First-principles data

r²SCAN+rVV10 predicts that the reaction O-SnMe(NMe2)2* + O3 → O-Sn(NMe2)2(OOOMe)* (oxidant's insertion; following O-H* + SnMe(NMe2)3 → O-SnMe(NMe2)2* + HNMe2; the grafted Sn is bonded to one O of the surface) on α-cristobalite SiO2(101) terminated by 4.9 non-geminal single silanol groups per nm² (cell cross-section 1.63 nm² parallel to the surface) (remark: not checked against measurements; a spin crossing wasn't calculated; a structure isn't fully relaxed; its electronic state is in doubt; one determinant describes ozone poorly; the surface has already gained unpaired spins) has an activation barrier (from the adsorbed state) of 1.03 eV.